Compound & Space group & System & Functional & Remark & Result & observed \\
\hline
Mo4V & R-3m, No. 166 & - & GGA-PBEsol & - & mean density of states in a window of roughly ±0.2 eV centred on EF 0.521 states/eV per atom; polycrystalline shear modulus in the Voigt-Reuss-Hill approximation 121.3 GPa; Hill Young's modulus EH 316.0 GPa; C11 420.0 GPa; C12 179.7 GPa; C13 199.7 GPa & - \\
BiLa7Sb2N2 & I4/mmm, No. 139 & fluorine replacing nitrogen (F_N), 25% F & r²SCAN+SOC & - & mean density of states in a window of roughly ±0.4 eV centred on EF 0.847 states/eV per atom & - \\
Al2InPSb2 & P3m1, No. 156 & - & MS-B86bl & doubtful: it includes the strain energy of another functional's geometry & formation energy per atom -0.2 eV per atom & - \\
TiBaH4 (11-20) & R-3m, No. 166 & 8.6 Å film & GGA-PBEsol & - & mean density of states in a window of roughly ±0.2 eV centred on EF 0.369 states/eV per atom & - \\
ordered TiTa0.5Nb1.5 (010) & P-1, No. 2 & 10.7 Å film & r²SCAN+D3(BJ)-ATM & - & work function 3.7 eV & - \\
TiHfN & P3m1, No. 156 & oxygen replacing nitrogen (O_N), 1 in 9 & AM05 & - & mean density of states in a window of roughly ±0.4 eV centred on EF 0.751 states/eV per atom & - \\
ordered BiSb2O4Br0.5Cl0.5 & I4/mmm, No. 139 & - & SevenNet-0 (machine-learned potential) & - & formation energy per atom -1.3 eV per atom & - \\
Ni7Pt2Fe3 & P-4m2, No. 115 & cobalt replacing iron (Co_Fe) (next to 8 Ni and 4 Pt), 8.33% Co & r²SCAN & - & mean density of states in a window of roughly ±0.4 eV centred on EF 0.647 states/eV per atom; spin polarization near the Fermi level -58.96 %; total spin moment ms of the cell 61.33 μB; maximum local spin moment 3.351 μB & - \\
RhAsP & P21/c, No. 14 & - & rev-vdW-DF2 & doubtful: it includes the strain energy of another functional's geometry & formation energy per atom -0.6 eV per atom & - \\
SnNiIr7Ge3 & Cm, No. 8 & - & HSE & - & mean density of states in a window of roughly ±0.4 eV centred on EF 0.395 states/eV per atom & - \\
ZrPdIn5 & P4/mmm & Pt substituting for Pd, 1 in 4 & LDA & - & mean density of states in a window of roughly ±0.4 eV centred on EF 0.496 states/eV per atom & - \\
Cu2HgSnS2Te2 & C2 & - & LDA & doubtful: the average over energy may be far from the value at the Fermi level itself, and can even change the other way & mean density of states in a window of roughly ±0.4 eV centred on EF 0.147 states/eV per atom & - \\
CrFe5Al4 & P4/mmm & (110) surface, 8.0 Å film & GGA-PBEsol & doubtful & average nearest-neighbor distance 2.413 angstrom; height difference between the highest and lowest nuclei in the film 6.500 angstrom; minimum atomic pair distance r_min 2.272 angstrom & - \\
CsRbAg6Te4 & C2/m & - & MACE-MPA-0 (machine-learned potential) & - & formation energy per atom -0.4 eV per atom & - \\
mercury(II) sulfide (HgS) & P42/mnm, No. 136 & (001) surface, 12.5 Å film & LDA & - & ionization potential (IP) 5.7 eV & HgS (phase not stated): ionisation energy = 5.9 eV (photoelectric threshold) \\
SnNi5Ge & P4/mmm, No. 123 & arsenic replacing germanium (As_Ge), 1 in 4 & PET-MAD-S 1.6 (machine-learned potential) & - & ΔE_sub -0.4 eV & - \\
Sc4Ru3Ga & R-3m & (10-10) surface, 5.2 Å film & r²SCAN & - & work function 3.5 eV & - \\
Hf3Ge2 (101) & P4/mbm, No. 127 & 8.1 Å film & GGA-PBEsol & - & specific surface energy 2.3 J/m^2 & - \\
ordered SrZn0.25Hg0.75O2 & R-3m, No. 166 & - & HSE & - & density 5.877 g/cm3; average nearest-neighbor distance 2.068 angstrom; a-axis length 7.709 angstrom; c 18.87 angstrom; mean bond length at the Zn site for 2-fold coordination 1.772 angstrom; mean bond length at the Hg site for 2-fold coordination 1.968 angstrom & - \\
wurtzite boron monophosphide & P63mc, No. 186 & bromine replacing phosphorus (Br_P), 12.5% Br & r²SCAN & doubtful: the cells may differ in a second way, such as a distortion that only some of them made, so their differences needn't come from the stated change & average nearest-neighbor distance at the 4-coordinate dopant site 2.625 angstrom; volumetric strain based on volume per atom 6.905 % & - \\
calcium metagermanate wollastonite & - & bismuth replacing calcium (Bi_Ca) (site 3 of 3), 1 in 6 & GGA-PBEsol & - & computed widest band gap in the vicinity of the Fermi level 3.353 eV; computed gap between the highest occupied and lowest unoccupied levels 0.000 eV & - \\
Pb2CrHf6 & P-62m, No. 189 & - & r²SCAN & - & mean density of states in a window of roughly ±0.4 eV centred on EF 0.760 states/eV per atom & - \\
SnSi2Ge3 & Cc & - & r²SCAN & - & a-axis length 7.010 angstrom; b lattice parameter 12.17 angstrom; c 6.991 angstrom & - \\
V3AsN & Cmcm & (110) surface, 5.9 Å film & HSEsol & - & computed bandgap energy 0.0 eV & bulk V3AsN (filled Re3B type, Cmcm): band gap = 0 eV (a metal, no gap) \\
ordered Cd0.25Zn0.75Se0.75Te0.25 & P3m1, No. 156 & - & PET-OMat-S (machine-learned potential) & - & atomic volume 27 Å3/atom & - \\
Cu5Pd6V & C2/m, No. 12 & silver replacing copper (Ag_Cu) (site 3 of 3), 1 in 15 & r²SCAN+SOC & - & mean density of states in a window of roughly ±0.4 eV centred on EF 0.574 states/eV per atom & - \\
Al2CaSe4 & - & (100) slab, about 7 Å thick (on the ordered crystal's own axes) & HSE & - & computed bandgap energy 4.0 eV & - \\
Ga7As5Sb2 & Cm, No. 8 & neutral missing antimony atom (v_Sb) (site 2 of 2), 42-atom cell & optB88-vdW & - & computed gap between the highest occupied and lowest unoccupied levels 0.000 eV & - \\
LuScS2Br2 & - & neutral Lu-on-Sc antisite in a sheet, 36-atom cell, from the pure elements & GGA-PBEsol & - & E_form -0.3 eV & - \\
ScNiAl4 & P21/m & - & r²SCAN+rVV10 & - & computed bandgap energy 0.0 eV & - \\
Zn6HfSc5 (010) & Cmmm, No. 65 & 7.0 Å film & HSE & doubtful: it includes the strain energy of another functional's geometry & specific surface energy 1.5 J/m^2 & - \\
In2AuPd (10-10) & P-3m1, No. 164 & 3.6 Å film & MACE-MPA-0 (machine-learned potential) & - & specific surface energy 0.6 J/m^2 & - \\